Within DFT-PBEsol, a Pt dopant on an Ir site in Sr2Ca6Ir [Fm-3m, no. 225] (1 out of 4) is found to have a substitution energy of -1.17 eV. Within DFT-PBEsol, a Se dopant on a N site (site 3 of 5) in Hf3Nb4C2N5 [P1, no. 1] (1 out of 10) (remark: doubtful: two programs disagree under PBEsol) is found to have a substitution energy of 4.55 eV.